[LAK on r2SCAN geometries] AlP (F-43m) with Be on 6.25% of the Al sites (1.5×10²¹ cm⁻³), periodic array of neutral dopants, at the undoped r2SCAN lattice, no spin-orbit coupling (remark: the same calculation in HSE06 missed its lab check): optical effective mass of the holes = 0.685 m_e, unscreened plasma energy = 1.75 eV